According to DFT (PBEsol), monoclinic bismuth dioxide [C2/c, #15] has an electron effective mass of 0.61 m_e.

According to DFT (PBEsol), tetragonal U2BiN2 [I4/mmm, #139] has a lattice parameter a of 3.853 Å, a c of 12.32 Å, a theoretical density of 12.95 g cm⁻³, a mean nearest-neighbor separation of 2.456 Å, a minimum first-shell distance around N of 2.231 Å and a d_max from N to its first coordination shell of 2.231 Å. In the lab, it shows a = 3.929, c = 12.548 Å ((Na,Bi)2O2Cl type).

According to DFT (r2SCAN), tetragonal Ba4Ti3Se10 [I4/mmm, #139] has a volume of 27 Å³/atom.

At the EAM (force field) level, tetragonal Ti2CoAu [P4/mmm, #123] (remark: doubtful: it relaxed to a cell whose proportions differ from the given one's by over 8%) shows a volume of 16 Å³/atom.

According to DFT (r2SCAN), tetragonal In4PSb3 [I-42m, #121] has a volume of 33 Å³/atom.

According to SevenNet-l3i5 (machine-learned potential), monoclinic tristrontium tungstate [C2/m, #12] has a K_0 of 102 GPa.

At the DFT (r2SCAN) level, Cd2Mg3S3Se2 [Imm2] (+1.6% biaxial strain in the (010) plane) (remark: doubtful) shows a harmonic average of the effective mass of holes over crystal directions of 0.548 m_e.

According to SCAN0, triclinic MgPb3TeS2Se [P1, #1] (at 1.5 GPa) has a calculated energy band gap of 1.7 eV.

At the v2-sregTM level, MgNi5Al2 [I4/mmm] shows a N(E) within ~0.2 eV of E_F of 0.605 states/eV per atom.

At the PET-MAD-S 1.6 (machine-learned potential) level, orthorhombic La2Rh2PdSi3 [Amm2, #38] shows a K_0 of 108 GPa.

According to HSE06+BSE, monoclinic carbon [C2/m, #12] (-1% uniaxial strain along [100]) has an index of refraction at 589 nm (excitons included) of 2.450. When unstrained C (diamond, Fd-3m) is measured, the refractive index is 2.41 (at 600 nm).

At the PET-OMat-S (machine-learned potential) level, monoclinic Pb6S5 [C2/m, #12] shows a polycrystalline shear modulus in the Voigt-Reuss-Hill approximation of 16.79 GPa, a VRH Young's modulus of 43.76 GPa, a Poisson's ratio (Voigt–Reuss–Hill average) of 0.303, an isotropic aggregate V_P of 2.813 km/s, a v_t (polycrystal) of 1.495 km/s and a Debye temperature derived from elastic moduli of 163.4 K.

According to MACE-MPA-0 (machine-learned potential), triclinic AlPTe2Se2 [P1, #1] (remark: without LO-TO splitting) has a highest phonon wavenumber at q = 0 (without LO–TO splitting) of 368 cm⁻¹.

At the DFT (r2SCAN) level, Cu2MoSe4 [I-42m] (+3.6% shear strain between [100] and [001]) shows a calculated energy band gap of 1.0 eV.

At the r2SCAN+rVV10 level, monoclinic Zr2Fe2Cu [C2/c, #15] shows a N(E) within ~0.2 eV of E_F of 0.955 states/eV per atom.

At the hybrid DFT (HSE06) level, monoclinic AgCNS [C2/c, #15] (-1.5% uniaxial strain along [100]) shows a calculated direct gap E_g,dir of 3.830 eV.

At the rVV10 level, tetragonal MnIrCoAl [P4/nmm, #129] (+2.4% uniaxial strain along [001], other dimensions held) shows an E(ε) − E(0) of 5.924 meV per atom and a σ_uniaxial (tensile > 0) of 5.921 GPa.

At the DFT (r2SCAN) level, Cs5AuAs2 [R-3m] shows a volume of 40 Å³/atom.

According to hybrid DFT (HSE06), hexagonal Zr2NiSi3 [P63/mmc, #194] has a formation energy from the elements of -0.7 eV/atom.

At the hybrid DFT (HSE06) level, rhombohedral Zr5Al2C3 [R-3m, #166] shows a calculated energy band gap of 0.0 eV.

According to PET-OMat-S (machine-learned potential), Ba2CoSeO6 [Fm-3m] (remark: without LO-TO splitting) has a highest phonon wavenumber at q = 0 (without LO–TO splitting) of 601 cm⁻¹.

At the DFT (r2SCAN) level, orthorhombic YZn2Tl [Cmcm, #63] shows a volume of 21 Å³/atom.

At the PBEsol+DMFT level, trigonal Hf2Mn4Al3 [P-3m1, #164] shows a largest lasting magnetic moment of any d shell in the paramagnetic regime of 1.297 Bohr magnetons, a largest instantaneous d-shell magnetic moment of 2.248 Bohr magnetons and a quasiparticle mass renormalization of 2.257.

According to DFT (r2SCAN), Ge2ZnS2Te [P-3m1] (on the lattice of Ge2SnS2Te) has a calculated direct gap E_g,dir of 1.092 eV.